Calculated properties

gas-phase dissociative electron attachment e⁻ + V(NMe2)4 → V(NMe2)3⁻ + NMe2
functional: B2GP-PLYP-D3(BJ)//ωB97X-D3(BJ)
remark: not checked against measurements
thermochemical threshold energy at 0 K: 2.87 eV

Co(CH3C(O)CHC(CH2)O)(acac) adsorbed on Co(0001), acac: acetylacetonate
functional: RPBE//rev-vdW-DF2
remark: the same calculation in rev-vdW-DF2 missed its lab check
formation energy (against Co(s), CH4(g), H2O(g) and H2(g)): 14.60 eV

baddeleyite-type HfO2, Au_i defect
functional: r²SCAN
remark: the spin is unsure; a lower state may be missing
unpaired electrons (charge +3): 0.0
unpaired electrons (charge +2): 1
unpaired electrons (charge +1): 0.0
unpaired electrons (charge -1): 0.0
local moment on the Au atom (charge +2, in its PAW sphere): 0.42 μB

bare W(110) slab, methoxo(methyl)bis(methylcyclopentadienyl)hafnium adsorbed on a full inhibitor layer of (dimethylamino)trimethylsilane (bound by SiMe3(NMe2) → SiC5H14N* + ½ H2; 2.0 per nm²), A = 1.48 nm² per cell
functional: r2SCAN+rVV10
remark: not checked against measurements
molecular adsorption energy (negative if bound): -0.60 eV

reaction Si(CH3)2(N(C(CH3)(NCH3))(CH3))* → Me-amd* + Si(CH3)2* on Ni(111), Me-amd: N,N'-dimethylacetamidinate
functional: rev-vdW-DF2
remark: this method missed its lab check
activation barrier from the adsorbed reactant: 0.30 eV

Si3N4 with an amorphous structure, reaction Si-N + NH3 → Si-NH2 + H-N of one molecule with one Si-N bond, at the bond site of the lowest-energy saddle point identified
functional: r2SCAN+rVV10
remark: barely checked against measurements; a learned potential made the glass; probably about 0.2 eV too low, to judge by coupled cluster on molecules; the attacked bond doesn't fully break
activation barrier (from the molecule's lowest state beside the bond): 1.33 eV

[Mg(H2O)6]²⁺ + NO3⁻ = [Mg(NO3)(H2O)5]⁺ + H2O (aqueous), ligand, in any protonation state: nitrate
functional: PBE0-D3(BJ)/SMD//B3LYP-D4 with no outer waters
remark: the same calculation in ωB97M-V/SMD missed its lab check; the method's mean absolute error on like measurements is 8.8 log units
log10 of the binding constant at 25 °C: 0.5

amorphous SiO2 with 4.1 OH per nm², gain peak (mostly the antisymmetric deformation of CH3 bonded to C) in the infrared difference spectrum (after less before, reacting groups only, field normal to the surface, 20 cm-1 line width) of the step O-H* + Si(nPr)(OMe)3 → O-Si(nPr)(OMe)2* + MeOH, 1.5 nm² cell
functional: r2SCAN+rVV10
remark: not checked against measurements; one small patch, and a learned potential made the glass; the product may have lower forms
infrared intensity gained (per cell, as that of one line of the same height): 9.6 km/mol

ZnGaInO4 (P2/m, monoclinic), Zn_Ga–Ga_Zn center, Ga and Zn ordered in rows, charge 0, atom: O with 3 Ga at 1.92 to 1.94 Å and 1 Zn at 2.45 Å, 1.9 Å from the defect
functional: r²SCAN
Bader charge of O (ground state): -1.31 e
change in the Bader charge of O (from the perfect crystal): -0.01 e

Hf2Zn (I4/mmm), r2SCAN structure
functional: LAK + Boltzmann transport with a constant mean free path
remark: not checked against measurements
transverse orbital magnetoresistance Δρ/ρ (averaged over three axes, with field times mean free path at 100 T nm): 0.72 %
transverse orbital magnetoresistance Δρ/ρ (averaged over three axes, with field times mean free path at 1000 T nm): 30 %
longitudinal orbital magnetoresistance Δρ/ρ (averaged over three axes, with field times mean free path at 100 T nm): 0.34 %
longitudinal orbital magnetoresistance Δρ/ρ (averaged over three axes, with field times mean free path at 1000 T nm): 16 %

Ca-doped polar orthorhombic (Pca2_1) ZrO2 with Ca on 3.12% of cation sites, compensating vacancies on 1.56% and uncompensated vacancies on 3.12% of the O sites, σ = 0, Zr31CaO61 SQS (one configuration), monodomain, direction 1 = longest axis, direction 3 = +P defined from the fluorite structure
functional: r2SCAN+rVV10
clamped-ion piezoelectric constant e33: 0.60 C/m²
internal-strain part of the piezoelectric constant e33: -2.46 C/m²
clamped-ion elastic constant C33: 404 GPa

fluorinated α-Al2O3(0001), with 10.2 F per nm², reaction Al(PMe3)2* + 3 F* → Al vacancy + AlF3(PMe3)2(g) at a top Al atom (originally bonded to 3 F and 3 O), in a rebuilt form of the surface, 1.37 nm² cell
functional: RPBE//r2SCAN+rVV10
remark: not checked against measurements; a state may be metastable; the starting site has a lower form; the surface has many rebuilt forms, and lower ones may exist
desorption energy of the etch product: 1.47 eV

Ru (P63/mmc, hexagonal), uniaxial strain εzz, z ⊥ (11-20), εxx = εyy = εxy = 0
functional: RPBE
remark: not checked against measurements; in r2SCAN an instability sets in before the peak
ideal strength in uniaxial strain (first peak of the true stress): 39.3 GPa
engineering tensile strain at the peak stress: 18 %

tetragonal ZrO2 (P42/nmc) whose O sites are 4.69% vacant, uncompensated, variable-cell relaxation to zero stress, Zr32O61 supercell
functional: r2SCAN+rVV10
mean Bader charge of Zr: 2.59 e
mean Bader charge of O: -1.36 e

interstitial Tl in a-SiN:H with 20 at.% H, charge state +3, EF at midgap, averaged over the lowest-energy site of each cell
functional: r²SCAN
remark: not checked against measurements; the glass is a bond-switching model; the guest binds to a flaw of the glass in some cells
solution energy (against bulk Tl): 4.48 eV
solution energy (against a free Tl atom): 2.40 eV

surface reaction CH3C(O)CC(CH2)O* + O* ⟶ CH3C(O)CC(CH)O* + OH* on the Mo(110) slab
functional: optB88-vdW//rev-vdW-DF2
remark: not checked against measurements
reaction energy (each species adsorbed separately): 1.05 eV

gas-phase reaction BH2(OEt) → BH2 + OEt
functional: a collision-limit estimate on PBE0-D3(BJ)
remark: not checked against measurements
log10 of an upper bound on the high-pressure rate constant in s⁻¹ (200 °C): -43.4
log10 of an upper bound on the high-pressure rate constant in s⁻¹ (300 °C): -32.5
log10 of an upper bound on the high-pressure rate constant in s⁻¹ (400 °C): -24.8

RuSi (Pm-3m, cubic), tensile loading in the [110] direction, uniaxial stress state
functional: r²SCAN
remark: past the first instability in r2SCAN
distance between the Ru-Si neighbours that the load stretches most (at 7.5% tensile strain): 2.646 Å
distance between the Ru-Si neighbours that the load stretches most (at 10% tensile strain): 2.689 Å
distance between the Ru-Si neighbours that the load stretches most (at 12.5% tensile strain): 2.732 Å
distance between the Ru-Si neighbours that the load stretches most (at 15% tensile strain): 2.775 Å
distance between the Ru-Si neighbours that the load stretches most (at 17.5% tensile strain): 2.818 Å
distance between the Ru-Si neighbours that the load stretches most (at 20% tensile strain): 2.862 Å

Al/Sc-terminated Al3Sc(111) with adsorbed ScBr3
functional: r2SCAN+rVV10//rev-vdW-DF2
remark: the same calculation in rev-vdW-DF2 missed its lab check
adsorption energy (negative if bound): -3.36 eV
formation energy (against Sc(s), HBr(g) and H2(g)): -8.00 eV

rutile TiO2, (110) film at +0.5% biaxial strain, space group Ima2
functional: PBEsol
remark: not checked against measurements
strain energy relative to the stress-free cell: 2.1 meV per formula unit
mean in-plane stress (positive if tensile): 2.2 GPa

amorphous In-Ga-Zn oxide (In:Ga:Zn = 3:1:1), In atom (with a share of the trapped electrons; neighbours O at 2.16, 2.17, 2.23 and 2.28 Å; nearest metal In at 2.88 Å; 1.66 Å from the defect) at an O vacancy (charge 0; the missing O was bonded to 3 In; nearest metals In at 1.7 Å, In at 1.8 Å, In at 2.2 Å, In at 3.2 Å and Ga at 3.6 Å)
functional: r²SCAN
remark: such values missed their lab check, which had only other elements; a learned potential made the glass
quadrupole coupling C_Q of ¹¹⁵In: 131 MHz
field-gradient asymmetry η: 0.47

diamond cubic Si (Fd-3m), vacancy of Si next to interstitial F, net spin 0 μB at charge +1 and 1 μB at charge 0
functional: HSE06
remark: the carrier changes its orbital on the way; such barriers missed their lab check, and real ones can be far lower
Marcus capture barrier (electron capture at charge +1): 0.71 eV

vapor-phase InH(NH2) splitting into neutral InH and NH2 fragments
functional: r2SCAN-D4//ωB97X-D3(BJ)
remark: not checked against measurements
bond dissociation energy at 0 K: 1.70 eV

pre-reaction complex in the gas-phase reaction of MoCl5 with SiF(OH)(OSiH3)2 to give Mo(OSiF(OSiH3)2)Cl4 and HCl, doublet; second reactant: a molecular model of a silanol beside a fluoride; surface modeled: silica
functional: ωB97M-V//ωB97X-D3(BJ)
remark: not checked against measurements
enthalpy at 298 K relative to the separated reactants: -65.6 kJ/mol

adlayer of NbCp on Si-terminated NbSi2(10-12), in-plane cell area 1.53 nm²
functional: r2SCAN+rVV10//rev-vdW-DF2
remark: not checked against measurements; the surface itself rearranges; may be too high, as it was run without spin
mean formation energy per adsorbate (2.0 per nm², against Nb(s), CH4(g) and H2(g)): 3.92 eV
mean formation energy per adsorbate (2.6 per nm², against Nb(s), CH4(g) and H2(g)): 4.04 eV
mean formation energy per adsorbate (4.6 per nm², against Nb(s), CH4(g) and H2(g)): 5.17 eV

gas-phase reaction Ti(NCO)(OMe)3 → Ti(OMe)3 + NCO
functional: a collision-limit estimate on r2SCAN-D4//PBE0-D3(BJ)
remark: not checked against measurements
log10 of an upper bound on the high-pressure rate constant in s⁻¹ (200 °C): -27.9
log10 of an upper bound on the high-pressure rate constant in s⁻¹ (300 °C): -19.4
log10 of an upper bound on the high-pressure rate constant in s⁻¹ (400 °C): -13.4

(11-20)-plane 180° domain wall of wz-Al0.500Sc0.250Y0.250N, armchair domain wall, single random-alloy snapshot (240 sites)
functional: r2SCAN+rVV10
lattice constant a (of a single domain): 3.421 Å
lattice constant c (of a single domain): 5.069 Å

MoSi2 (I4/mmm, tetragonal), free-standing 1.81 nm thick (110) film, 8-atomic-layer slab, ordered H adsorption on the top side at a coverage of 5.6 × 10¹⁴ atoms/cm², conduction along [1-10] at 300 K
functional: r²SCAN
remark: not checked against measurements
ballistic conductance per width: 5.13 G₀/nm
ballistic conductance per cross-sectional area: 0.219 ×10¹⁵ S/m²
ratio to the bulk's ballistic conductance per area: 1.95
ratio to the bulk's conductivity (at the same constant relaxation time): 1.67
ratio to the clean film's ballistic conductance (along the same crystal direction): 0.829

the aqueous equilibrium [Pt(H2O)4]²⁺ + C3H4N2 ⇌ [Pt(C3H4N2)(H2O)3]²⁺ + H2O, ligand, in any protonation state: pyrazole
functional: LC-ωPBE-D3(BJ)/SMD//B3LYP-D4 with no outer waters
remark: the same calculation in ωB97M-V/SMD missed its lab check; the method's mean absolute error on like measurements is 8.8 log units
log10 of the binding constant at 25 °C: 14.0

interstitial H near the interface of amorphous Al2O3 on amorphous InGaZn4O7, 3.9 Å into the amorphous Al2O3 from interface 1, bonded to 1 O at charge +1, bonded to 2 Al at charge -1
functional: HSE06
remark: one site in one model; a metastable level; this method missed its lab check
transition level above valence band of amorphous InGaZn4O7 (0/-1): 1.78 eV
transition level below conduction band of amorphous InGaZn4O7 (0/-1): 0.70 eV
transition level above valence band of amorphous Al2O3 (0/-1): 1.85 eV
transition level below conduction band of amorphous Al2O3 (0/-1): 3.59 eV

wurtzite GaN co-doped with Mg (8.33% of cation sites) and Zr (8.33% of cation sites), unstressed single-domain crystal, disorder represented by a single Ga40Mg4Zr4N48 quasirandom cell
functional: HSE06
remark: the same calculation in r2SCAN+rVV10 missed its lab check
piezoelectric constant d33: 5.3 pm/V
piezoelectric constant d31: -2.3 pm/V
piezoelectric constant d15: -3.3 pm/V
piezoelectric constant d33,f of a clamped film (along c): 3.84 pm/V

gas-phase reaction GaH → Ga + H
functional: a collision-limit estimate on ωB97M-V//PBE0-D3(BJ)
remark: not checked against measurements
log10 of an upper bound on the high-pressure rate constant in s⁻¹ (200 °C): -15.2
log10 of an upper bound on the high-pressure rate constant in s⁻¹ (300 °C): -9.9
log10 of an upper bound on the high-pressure rate constant in s⁻¹ (400 °C): -6.2